{"formula": "an O vacancy near the interface of amorphous HfO2 on amorphous In3GaZn2O8", "case": "6.6 Å into the amorphous In3GaZn2O8 from interface 2, at a site bonded to 1 Ga + 1 In + 1 Zn", "xc": "HISS", "remark": "one site in one model; a metastable level in HSE06; the glass itself may hold the carrier; the defect moves or rebonds away from this site; a nearby site is lower; a lower state of another sort isn't counted; not converged with the cell's size; a lower structure may be missing; the same calculation in HSE06 missed its lab check", "+2/+1 trap level above the valence band edge of amorphous In3GaZn2O8 [eV]": 2.70}